Computed values

[r2SCAN+rVV10] wurtzite GaN with Mg on 16.7% of the cation sites and Sn on 16.7% of the cation sites, stress-free, one quasi-random Ga32Mg8Sn8N48 cell: mean Z* of Ga normal to the c axis = 2.66 e, average Born effective charge of Ga, ∥ c = 2.77 e, mean Z* of Mg normal to the c axis = 1.85 e, average Born effective charge of Mg, ∥ c = 2.00 e, mean Z* of Sn normal to the c axis = 3.24 e, average Born effective charge of Sn, ∥ c = 3.49 e